First-principles data

Q: What does r2SCAN give for Ti6Ru6AsP5 (P-62m)?
A: The bulk modulus is 230 GPa.

Task: estimate the r2SCAN result for Ac2O2(O2) (C2/m).
Answer: bulk modulus 114 GPa

Q: What does r²SCAN+rVV10 give for SrPtH4 (C2/c)?
A: The bulk modulus is 46 GPa.

Q: What does r2SCAN give for Mn3FeGe2 (Ibam)?
A: The bulk modulus is 94 GPa.

Task: estimate the r²SCAN+rVV10 result for Ni2RhIr2 (Cm).
Answer: bulk modulus 310 GPa

Q: What does r²SCAN+U+rVV10 give for MnCl2 (Fd-3m)?
A: The bulk modulus is 25 GPa.
Experiment gives MnCl2 (R-3m) a bulk modulus of 17.8 GPa.

Task: estimate the r²SCAN+rVV10 result for LiAg3Si2O6 (P21).
Answer: bulk modulus 76 GPa

Q: What does r2SCAN give for BaB2C16 (C2/m)?
A: The bulk modulus is 94 GPa.

Task: estimate the r2SCAN result for RhIrO4 (Cmmm).
Answer: bulk modulus 277 GPa

Task: estimate the r2SCAN result for NaPd3Hg5 (P6/mmm).
Answer: bulk modulus 61 GPa

Task: estimate the r2SCAN result for Ta3Os (Pm-3n).
Answer: bulk modulus 263 GPa

Q: What does r2SCAN give for Ba6Sn2NH (Fm-3m)?
A: The bulk modulus is 29 GPa.